First-principles data

Crystal, System, Functional, Remark, Result
non-crystalline SiO2 with 4.1 surface OH groups per square nanometer, "tetrakis(dimethylamido)hafnium adsorbed on a full inhibitor layer of methanesulfonic acid (bound by MeSO3H + OH* → CH3SO3* + H2O; 3.4 per nm²), surface cell area 1.45 nm²", transition-state theory on ωB97M-V//r2SCAN+rVV10, "not checked against measurements; one patch of a glass that a learned potential made; the adsorbed precursor has a lower state, perhaps behind a barrier; the slab has a lower form; with estimated vibrations", log10 of the rate constant of molecular desorption in s⁻¹ (150 °C) 11.4
"hydroxylated monoclinic ZrO2(-111), with 4.5 bridging OH per nm²", "H2 adsorbed on a full inhibitor layer of (dimethylamino)trimethylsilane (bound by SiMe3(NMe2) + H* → SiC3H9* + C2H7N; 3.0 per nm²), 1.33 nm² cell", transition-state theory on optB88-vdW//r2SCAN+rVV10, r2SCAN+rVV10 missed its lab check on layers' densities and losses, log10 of the rate constant of molecular desorption in s⁻¹ (150 °C) 11.2; log10 of the rate constant of molecular desorption in s⁻¹ (250 °C) 11.1; log10 of the rate constant of molecular desorption in s⁻¹ (350 °C) 11.1; log10 of the rate constant of molecular desorption in s⁻¹ (450 °C) 11.0
non-crystalline TiO2 with 4.1 surface OH groups per square nanometer, "tricarbonyl(trimethylenemethane)ruthenium adsorbed on a full inhibitor layer of (dimethylamino)trimethylsilane (bound by SiMe3(NMe2) + H* → SiC3H9* + C2H7N; 3.4 per nm²), less one molecule per cell,, surface cell area 1.46 nm²", transition-state theory on rev-vdW-DF2//r2SCAN+rVV10, not checked against measurements; one patch of a glass that a learned potential made; with estimated vibrations, log10 of the rate constant of molecular desorption in s⁻¹ (150 °C) 12.7
non-crystalline Si3N4 with 4.3 surface NH2 and 4.3 surface NH per square nanometer, "(cyclopentadienyl)tris(dimethylamido)hafnium adsorbed on a full inhibitor layer of trichloro(propyl)silane (bound by Si(nPr)Cl3 + H* → SiC3H7Cl2* + HCl; 2.6 per nm²), less one molecule per cell,, surface cell area 1.16 nm²", transition-state theory on ωB97M-V//r2SCAN+rVV10, not checked against measurements; one patch of a glass that a learned potential made; the slab has a lower form; with estimated vibrations, log10 of the rate constant of molecular desorption in s⁻¹ (150 °C) 10.6; log10 of the rate constant of molecular desorption in s⁻¹ (250 °C) 12.2
bare W(110), "bis(tert-butylimido)bis(dimethylamido)molybdenum adsorbed on a full inhibitor layer of butylphosphonic acid (bound by BuPO3H2 → PC4H10O3* + ½ H2; 5.4 per nm²), 1.48 nm² cell", transition-state theory on optB88-vdW//r2SCAN+rVV10, not checked against measurements; the reference layer relaxed to a lower form; with estimated vibrations, log10 of the rate constant of molecular desorption in s⁻¹ (150 °C) 9.3; log10 of the rate constant of molecular desorption in s⁻¹ (250 °C) 11.3; log10 of the rate constant of molecular desorption in s⁻¹ (350 °C) 12.6
amorphous Ta2O5 with 4.7 OH per nm², "HfCl4 adsorbed on a full inhibitor layer of butylphosphonic acid (bound by BuPO3H2 + OH* → PC4H10O3* + H2O; 4.7 per nm²), 1.27 nm² cell", transition-state theory on rev-vdW-DF2//r2SCAN+rVV10, not checked against measurements; one patch of a glass that a learned potential made; the slab has a lower form; with estimated vibrations, log10 of the rate constant of molecular desorption in s⁻¹ (150 °C) 12.6
bare Ru(0001), "(2,4-dimethylpentadienyl)(ethylcyclopentadienyl)ruthenium adsorbed on a full inhibitor layer of butanethiol (bound by BuSH → C4H9S* + ½ H2; 5.7 per nm²), 1.57 nm² cell", transition-state theory on optB88-vdW//r2SCAN+rVV10, not checked against measurements; with estimated vibrations, log10 of the rate constant of molecular desorption in s⁻¹ (150 °C) 11.9
bare (100) face of TiN, "(2,4-dimethylpentadienyl)(ethylcyclopentadienyl)ruthenium adsorbed on a full inhibitor layer of trimethoxy(propyl)silane (bound by Si(nPr)(OMe)3 → SiC5H13O2* + CH3O*; 1.7 per nm²), surface cell area 1.78 nm²", transition-state theory on optB88-vdW//r2SCAN+rVV10, not checked against measurements; its electronic state is in doubt; with estimated vibrations, log10 of the rate constant of molecular desorption in s⁻¹ (150 °C) 10.5; log10 of the rate constant of molecular desorption in s⁻¹ (250 °C) 12.2
amorphous WO3 with 4.1 OH per nm² (a model of tungsten's native oxide), "bis(dimethylamino)dimethylsilane adsorbed, 1.46 nm² cell", transition-state theory on HSE06-D3(BJ)//r2SCAN+rVV10, not checked against measurements; one patch of a glass that a learned potential made, log10 of the rate constant of molecular desorption in s⁻¹ (150 °C) 11.5
clean Pt(111), "HfCl4 adsorbed on a full inhibitor layer of 3-hexyne (bound by hexyne → C6H9* + ½ H2; 3.0 per nm²), surface cell area 1.67 nm²", transition-state theory on rev-vdW-DF2//r2SCAN+rVV10, not checked against measurements; with estimated vibrations, log10 of the rate constant of molecular desorption in s⁻¹ (150 °C) 12.6
"H-terminated Si(100)-(2×1), one H per surface dimer atom", "Ge2H6 adsorbed, surface cell area 1.18 nm²", transition-state theory on optB88-vdW//r2SCAN+rVV10, not checked against measurements, log10 of the rate constant of molecular desorption in s⁻¹ (150 °C) 11.6; log10 of the rate constant of molecular desorption in s⁻¹ (250 °C) 12.4; log10 of the rate constant of molecular desorption in s⁻¹ (350 °C) 13.0
"Si0.5Ge0.5(100)-(2×1), with one H on each dimer atom", "AsH3 adsorbed, 1.22 nm² cell", transition-state theory on optB88-vdW//r2SCAN+rVV10, not checked against measurements; one random arrangement of the alloy, log10 of the rate constant of molecular desorption in s⁻¹ (150 °C) 12.4; log10 of the rate constant of molecular desorption in s⁻¹ (250 °C) 12.8; log10 of the rate constant of molecular desorption in s⁻¹ (350 °C) 13.0; log10 of the rate constant of molecular desorption in s⁻¹ (450 °C) 13.2